Computed values

r2SCAN+rVV10 gives an individual Ta adatom on Ru(0001) at +1.5% (tensile) in-plane biaxial strain (remark: the program warned about an electronic state) a hcp versus fcc hollow energy difference, hcp minus fcc of -0.465 eV.